First-principles data

At the DD-RSH-CAM level, the As(Al) defect in α-AlF3 (No. 167) shows a nearest-neighbor As-F distance (charge state -2) of 1.79 Å, an As displacement from the ideal lattice site, charge state -2 of 1.05 Å, a nearest-neighbor As-F distance (charge state -3) of 1.83 Å, an As displacement from the ideal lattice site, charge state -3 of 1.37 Å, a nearest-neighbor As-F distance (charge state -4) of 1.86 Å and an As displacement from the ideal lattice site, charge state -4 of 1.45 Å.
According to r²SCAN, the As(F) defect in tetragonal MgF2 (remark: this charge state isn't settled) has a nearest-neighbor As-F distance (charge state +1) of 1.96 Å, an As displacement from the ideal lattice site, charge state +1 of 0.80 Å, a nearest-neighbor As-Mg distance (charge state -1) of 2.37 Å, an As displacement from the ideal lattice site, charge state -1 of 0.98 Å, a nearest-neighbor As-Mg distance (charge state -2) of 2.35 Å and an As displacement from the ideal lattice site, charge state -2 of 1.15 Å.